An Al–N defect pair (AlZr–NO) in monoclinic zirconium(IV) oxide (space group P2$_{1}$/c) (charge +1, spin 1/2, on the O site with 3 Zr at a mean 2.09 Å, about C1 symmetry, nucleus: O with 3 Zr at 2.11 to 2.23 Å and 1 Al at 2.41 Å, 2.7 Å from the atom with the most spin) was studied in r²SCAN on HSE06 geometries (remark: this charge is never the stable one; in a test radical the isotropic part was over 25% off the all-electron value), where its ¹⁷O isotropic hyperfine coupling constant equals -8.02 MHz and its uniaxial hyperfine constant b of the oxygen-17 nucleus (A∥ = a + 2b) equals -4.41 MHz.

A Be–Ge defect pair (BeGa–GeGa) in beta-gallium sesquioxide (space group C2/m) (charge +1, spin 1/2, on the Ga site with 4 O at a mean 1.84 Å and the Ga site with 4 O at a mean 1.84 Å, about C1 symmetry, nucleus: O with 1 Be at 1.90 Å and 2 Ga at 2.09 to 2.12 Å, with the most spin) was studied in PBEsol on HSE06 geometries, where its ¹⁷O isotropic hyperfine coupling constant equals -26.7 MHz, its uniaxial hyperfine constant b of the oxygen-17 nucleus (A∥ = a + 2b) equals -95.8 MHz, its ¹⁷O quadrupolar coupling constant C$_{Q}$ equals -8.47 MHz and its Voronoi spin population of the atom equals 0.662 electrons.

Cr on Ge's site in rutile GeO2 (space group P42/mnm) (charge -1, spin 3/2, about D2h symmetry, nucleus: O with 3 Ge at 1.87 to 1.92 Å, 3.94 Å from the atom with the most spin, mean of 8 alike) was studied in r²SCAN on HSE06 geometries (remark: in a test radical the isotropic part was over 25% off the all-electron value), where its ¹⁷O isotropic hyperfine coupling constant equals -0.50 MHz and its uniaxial hyperfine constant b of the oxygen-17 nucleus (A∥ = a + 2b) equals -0.21 MHz.

Zn on Al's site next to a vacancy of Al in alpha-Al2O3 (space group R-3c) (charge -1, spin 3/2, about C1 symmetry, nucleus: O with 3 Al at 1.82 to 2.01 Å and 1 Zn at 2.13 Å, 5.6 Å from the atom with the most spin) was studied in PBEsol on HSE06 geometries (remark: the ground state is unsure), where its ¹⁷O isotropic hyperfine coupling constant equals -6.21 MHz, its uniaxial hyperfine constant b of the oxygen-17 nucleus (A∥ = a + 2b) equals -6.61 MHz, its ¹⁷O quadrupolar coupling constant C$_{Q}$ equals 2.24 MHz and its Voronoi spin population of the atom equals 0.126 electrons.

A C–F defect pair (CO–FO) in o-hafnium(IV) oxide (space group Pca2$_{1}$) (charge 0, spin 1/2, on the O site with 3 Hf at a mean 2.10 Å and the O site with 4 Hf at a mean 2.18 Å, about C1 symmetry, nucleus: O with 4 Hf at 2.12 to 2.25 Å, 2.56 Å from the atom with the most spin) was studied in PBEsol on HSE06 geometries (remark: this charge is never the stable one; the electron may be partly the host's own), where its ¹⁷O isotropic hyperfine coupling constant equals -24.2 MHz, its uniaxial hyperfine constant b of the oxygen-17 nucleus (A∥ = a + 2b) equals -10.0 MHz, its ¹⁷O quadrupolar coupling constant C$_{Q}$ equals -1.12 MHz and its Voronoi spin population of the atom equals 0.067 electrons.

A La-for-Hf substitution (LaHf) in zircon-type hafnium(IV) silicate (charge 0, spin 1/2, about C1 symmetry, nucleus: O with 1 Si at 1.65 Å and 1 Hf at 2.09 Å, with the most spin) was studied in PBEsol on HSE06 geometries (remark: the defect's images may have set the spin's place), where its ¹⁷O isotropic hyperfine coupling constant equals -31.5 MHz, its uniaxial hyperfine constant b of the oxygen-17 nucleus (A∥ = a + 2b) equals -67.9 MHz, its ¹⁷O quadrupolar coupling constant C$_{Q}$ equals -6.14 MHz and its Voronoi spin population of the atom equals 0.425 electrons.

Within HSE06 hybrid DFT, a F–Sc defect pair (FO–ScHf) in ordered Hf$_{0.5}$Zr$_{0.5}$O$_{2}$ (space group Pc) (polar orthorhombic phase, Hf and Zr in alternate (001) planes, charge +1, spin 1/2, on the O site with 2 Hf and 1 Zr at a mean 2.11 Å, about C1 symmetry, nucleus: O with 1 Hf at 2.02 Å, 1 Zr at 2.13 Å and 1 Sc at 2.14 Å, 2.78 Å from the atom with the most spin) (remark: a lower, rearranged state exists) is found to have a ¹⁷O isotropic hyperfine coupling constant of -4.32 MHz, a uniaxial hyperfine constant b of the oxygen-17 nucleus (A∥ = a + 2b) of -4.04 MHz, a ¹⁷O quadrupolar coupling constant C$_{Q}$ of 1.77 MHz, a nuclear quadrupole coupling asymmetry η of 0.76, a Voronoi spin population of the atom of 0.021 electrons and a net s-electron spin within the atom's projector augmented-wave sphere of 0.001 electrons.

Within PBEsol on HSE06 geometries, an O-site vacancy (VO) in hexagonal lanthanum sesquioxide (space group P$\bar{3}$m1) (charge -2, spin 1, on the O site with 4 La at a mean 2.39 Å, about C3v symmetry, nucleus: O with 4 La at 2.35 to 2.48 Å, 8.49 Å from the atom with the most spin) is found to have a ¹⁷O isotropic hyperfine coupling constant of 2.05 MHz, a uniaxial hyperfine constant b of the oxygen-17 nucleus (A∥ = a + 2b) of 0.12 MHz, a ¹⁷O quadrupolar coupling constant C$_{Q}$ of -0.61 MHz and a Voronoi spin population of the atom of -0.001 electrons.